orthorhombic Nb6Mo5Al [Immm, #71], (001) surface plane, 20.3 Å slab by r2SCAN → average nearest-neighbor distance ⟨dNN⟩ 2.737 angstrom, film thickness (nucleus to nucleus) 18.20 angstrom, separation of the closest pair of atoms 2.638 angstrom
half-Heusler LiZnAs [F-43m], (110) surface, 4.2 Å film by HSE06 → average nearest-neighbor distance ⟨dNN⟩ 2.486 angstrom, film thickness (nucleus to nucleus) 2.497 angstrom, separation of the closest pair of atoms 2.429 angstrom